Computed values

With HISS, we obtain for Ru_i in monoclinic HfO2 (space group P2_1/c) (net magnetization 2 μB (q = +2), 1 μB (q = +1)) (remark: the spin is unsure; the host also self-traps holes; such barriers missed their lab check, and real ones can be far lower) a classical activation energy for hole capture at charge +1, from the CC diagram of 1.57 eV and an Eb (Marcus), hole capture, q = +1 of 1.54 eV.